Computed values

At the PBEsol level, S_{N} (site 3 of 4) in Ga3Al3N4P2 [P3m1, No. 156] (1 in 12) shows a density of states within about 0.4 eV of the Fermi level of 0.135 states/eV per atom. According to PBEsol, v_{V}⁰ (next to 1 Co and 7 Mn) in V2Mn3CoSi2 [R3m, No. 160] (32-atom cell) has a density of states within about 0.4 eV of the Fermi level of 0.634 states/eV per atom, a spin polarisation near the Fermi level of -36.46 %, a net spin moment of the cell of 4.994 μB and a largest spin moment on one atom of 1.117 μB. At the r2SCAN level, a neutral Bi vacancy in KCu2BiCl6 [R-3] (40-atom cell, from the pure elements) shows a formation energy of 1.63 eV. At the CAM-B3LYP level, Sb_{Ge} in MgSc2GeO6 [R3, No. 146] (14.3% Sb) (remark: doubtful) shows a theoretical widest gap near the Fermi level of 4.436 eV. According to HISS, Zr_{Sc} in SrScSb [I4/mmm, No. 139] (1 in 10) has a density of states within about 0.4 eV of the Fermi level of 0.683 states/eV per atom. At the r2SCAN level, NiAl2O4 [Fd-3m, No. 227] (remark: doubtful: the cells may differ in a second way, such as a distortion that only some of them made, so their differences needn't come from the stated change) shows a density of states within about 0.4 eV of the Fermi level of 0.125 states/eV per atom. According to r2SCAN, Ga_{Cu} in Pd6AuCu2Sn3 [Pmmm, No. 47] (25% Ga) has a density of states within about 0.4 eV of the Fermi level of 0.402 states/eV per atom. At the HSE06 level, a thin (001)-oriented layer of Ir6NiGa5 (about 13 Å thick ({110} on the underlying cubic axes)) shows a magnetic moment of 0.16 μB/atom. At the PBEsol level, Hf2Pt2InSb [I-42d] (remark: doubtful) shows an electron effective mass of 0.74 m_e. According to r2SCAN, an isolated sheet of CdI2 has an ionization potential of 6.70 eV. At the PET-OMat-S (machine-learned potential) level, the (11-20) facet of Mo2C [R-3m, No. 166] (8.9 Å film) shows a surface energy of 2.89 J/m2. At the PBEsol level, Ti3Pd2PtIn3 [P-62m] shows a magnetic moment of 0.13 μB/atom. According to r2SCAN, In5Sn2Bi4 [P2/m, No. 10] has a density of states within about 0.4 eV of the Fermi level of 0.468 states/eV per atom. According to PBEsol, Sb_{Sn} in Ba2Ir2SnSi [P4mm, No. 99] (1 in 4) has a substitution energy of -0.26 eV. At the HSE06 level, the (100) surface of K2PdS2 [Immm] (7.2 Å film) shows an electron affinity of 2.00 eV. According to vdW-DF-C09, Sb_{Al} (site 3 of 3) in RuAl6 [Cmcm, No. 63] (1 in 24) (remark: doubtful: it includes the strain energy of another functional's geometry) has a substitution energy of 1.50 eV.